Calculations on W on Ga's site near the interface of amorphous HfO2 on amorphous InGa3Zn2O8 (0.9 Å into the amorphous InGa3Zn2O8 from interface 2, at a site bonded to 4 O) with HISS (remark: one site in one model; one charge is only metastable; the glass itself may hold the carrier; includes a wider rearrangement of the stack) yield a trap energy ET − EV for the +2/+1 transition, with respect to the a-InGa3Zn2O8 valence band of 4.42 eV and a trap energy ET − EV for the +2/0 transition, with respect to the a-InGa3Zn2O8 valence band of 4.10 eV.
With TASK, we obtain for La_Al near the a-Al2O3/a-InGa3Zn2O8 interface (a-InGa3Zn2O8 side, 0.4 Å from interface 1, site with 5 O nearest neighbors) (remark: one site in one model; the glass itself may hold the carrier; includes a wider rearrangement of the stack; involves a charge at which the stack's own anions bond to each other; not converged with the cell's size) a trap energy ET − EV for the +2/0 transition, with respect to the a-InGa3Zn2O8 valence band of 0.51 eV.